When Cu in fcc Al: grain-boundary diffusion, Σ9 (221)[1$\bar{1}$0] symmetric tilt is calculated with r2SCAN meta-GGA (remark: this method missed its lab check), the substitutional Cu energy relative to the most stable Cu site there is 0.15 eV, the substitutional copper–aluminum vacancy pair energy relative to the most stable copper state there is 0.52 eV and the relative stability of the Cu interstitial/interstitialcy (energy above the lowest-energy Cu state there) is 0.00 eV.